Computed values

Calculations on UO2(SeO4) in P21/c with r2SCAN shifted to the HSE06 gap yield a refractive index at 589 nm for light polarized at 37° to a of 1.85, a n at 589 nm along the indicatrix axis 51° from the crystallographic c axis of 1.85 and a refractive index nb at 589 nm of 1.89.
Calculations on LiCu3MnS4 in P-43m, #215 with r2SCAN yield an imaginary part of the interband dielectric function at 3 eV of 3.6 and an imaginary part of the interband dielectric function at 5 eV of 2.5.
With r2SCAN+U+rVV10, we obtain for ordered TiBr0.5Cl1.5 in Pmn21, #31 an average volume per atom of 24.2 Å³ per atom.
With HSE06, we obtain for C2HCl5 in P21/c, #14 a theoretical energy band gap of 6.18 eV.
Calculations on La2FeCoGe4 in Amm2, #38 with r2SCAN yield a density of 7.17 g/cc.
Calculations on HfTi5C5 in C2/m, #12 with r2SCAN yield an unscreened free-electron (Drude) plasma energy of 3.10 eV, a lowest principal unscreened plasma frequency of 2.71 eV, a lowest plasmon energy ħω_pl of 11.36 eV, a solar absorptance at zero transmittance of 49 %, a luminous transmittance T_lum for a 10 nm thin film of 30 % and a width of the photon-energy range with hyperbolic dispersion of 0.00 eV.
With r2SCAN + SOC, we obtain for CoRh5Ir4 in P4/mmm an orbital moment per Co atom (M ∥ c) of 0.077 μB and a cobalt orbital moment m_orb for S ∥ a of 0.067 μB.
With r2SCAN shifted to the HSE06 gap, we obtain for solongoite Ca2[B3O4(OH)4]Cl a threshold energy for direct absorption of 1 per micrometer of 7.50 eV, a theoretical absorption edge offset above Eg of 0.19 eV, a threshold energy for direct absorption of 10 per micrometer of 8.30 eV, a direct contribution to the absorption coefficient at 589 nm of 0.00 per μm and an ideal solar cell efficiency for a 0.5 μm thick absorber with direct absorption only of 0.0 %.